Simulation summary

When a substitutional P impurity at the O site (PO) (next to 3 Ca and 3 Mg) in Ca₂MgO₃ [P3̄m1, no. 164] (1 out of 12) is calculated with HSE, the energy of substitution is 7.35 eV.
When Al substituting for Ni (site 2 of 2) in TiWNi2Si2 [P21/m] (1 in 8) is calculated with r²SCAN, the energy of substitution is 1.01 eV.
When Ti substituting for Sc (next to 6 Cl) in Sc7BCl12 [R-3] (1 in 14) is calculated with GGA-PBEsol, the energy of substitution is 1.45 eV.
When a substitutional C impurity at the O site (CO) (3-fold site) in orthorhombic CaZrO₃ (1 out of 24) is calculated with OFR2 (remark: doubtful: it includes the strain energy of another functional's geometry), the energy of substitution is 8.81 eV.
When a substitutional Cd impurity at the Al site (CdAl) (8-fold site) in NbCo₂Al₃ [P4/mmm, no. 123] (1 out of 12) is calculated with PET-OMAD-S (machine-learned potential), the energy of substitution is 2.35 eV.
We ran rVV10 on a substitutional Bi impurity at the As site (BiAs) (next to 4 Ga) in Ga₄BAs₅ [I4̄, no. 82] (1 out of 15) (remark: doubtful: it includes the strain energy of another functional's geometry) and found that its energy of substitution is 1.32 eV.
When a substitutional Ca impurity at the Sn site (CaSn) in ilmenite CdSnO₃ (1 out of 8) is calculated with HSE (remark: doubtful: it includes the strain energy of another functional's geometry), the energy of substitution is 2.90 eV.
When a substitutional Zn impurity at the Ag site (ZnAg) in AgHg₂AlS₄ [I4̄2m, no. 121] (1 out of 5) is calculated with HSE (remark: doubtful: it includes the strain energy of another functional's geometry), the energy of substitution is 0.12 eV.
When a substitutional Al impurity at the Sn site (AlSn) in ZrIrSn [P6̄2c, no. 190] (1 out of 12) is calculated with r2SCAN-L (remark: doubtful: it includes the strain energy of another functional's geometry), the energy of substitution is -0.61 eV.
When a substitutional W impurity at the Nb site (W_Nb) (6-fold site) in Nb₂V₂C₃ [R3m, no. 160] (1 out of 8) is calculated with optB86b-vdW (remark: doubtful: it includes the strain energy of another functional's geometry), the energy of substitution is 1.01 eV.
We ran r²SCAN on a substitutional Cd impurity at the Zn site (CdZn) (12-fold site) in BaZn₆Si₂ [P4/mmm, no. 123] (1 out of 24) and found that its energy of substitution is 0.11 eV.
When a substitutional Ir impurity at the Co site (IrCo) (next to 6 Sc and 3 Zn) in ScCoZn [P31m, no. 157] (1 out of 9) is calculated with DFT-LDA (remark: doubtful: it includes the strain energy of another functional's geometry), the energy of substitution is -1.00 eV.
When a substitutional Ti impurity at the Cr site (TiCr) (next to 8 Au and 4 Cr) in Cr₃Au₅ [Cmmm, no. 65] (1 out of 12) is calculated with GGA-PBEsol (remark: not the ground state), the energy of substitution is -1.89 eV.
When a Hg-on-Sc substitution (site 2 of 4) in Sc4Sr3O9 [R3] (substituted fraction x = 1/8) is calculated with SevenNet-l3i5 (machine-learned potential), the energy of substitution is 8.82 eV.
We ran MS-B86bl on a substitutional Pb impurity at the In site (PbIn) in MgRh₃In₂ [P3̄m1, no. 164] (1 out of 12) (remark: doubtful: it includes the strain energy of another functional's geometry) and found that its energy of substitution is 0.86 eV.
When a substitutional Ir impurity at the As site (IrAs) (3-fold site) in As₂Se₃ [C2/m, no. 12] (1 out of 12) is calculated with HSE (remark: doubtful: it includes the strain energy of another functional's geometry), the energy of substitution is 0.15 eV.
We ran r²SCAN on a substitutional N impurity at the O site (NO) (site 2 of 8) in Hf₃ZrO₈ [Pm, no. 6] (1 out of 16) and found that its energy of substitution is 5.15 eV.
When a substitutional Sn impurity at the Ta site (SnTa) in TaP [I4₁md, no. 109] (1 out of 18) is calculated with r2SCAN-L (remark: doubtful: it includes the strain energy of another functional's geometry), the energy of substitution is 4.62 eV.
When a substitutional Cd impurity at the Ga site (CdGa) (next to 6 Co and 2 Fe) in FeCo₅Ga₆ [C2/m, no. 12] (1 out of 12) is calculated with GGA-PBEsol, the energy of substitution is 1.63 eV.
We ran HSE on a substitutional Zn impurity at the Si site (ZnSi) (next to 6 Hf and 2 Si) in HfSi₂ [C2/c, no. 15] (1 out of 20) and found that its energy of substitution is 0.15 eV.
When a substitutional P impurity at the S site (PS) (site 1 of 3) in Ga₄TeS₃ [Cm, no. 8] (1 out of 12) is calculated with DFT-LDA (remark: doubtful: it includes the strain energy of another functional's geometry), the energy of substitution is 1.58 eV.
When a Ru substitutional (RuFe) in hcp Fe (1 out of 36) is calculated with PET-OMat-S (machine-learned potential), the energy of substitution is 0.26 eV.
We ran r²SCAN on a substitutional Ta impurity at the Nb site (TaNb) (15-fold site) in Nb₆Zn₇ [R3̄m, no. 166] (1 out of 24) and found that its energy of substitution is 0.02 eV.
When a substitutional Sn impurity at the vanadium site (Sn_V) in α-Zn₃V₂O₈ (1 out of 4) is calculated with r²SCAN, the energy of substitution is 5.81 eV.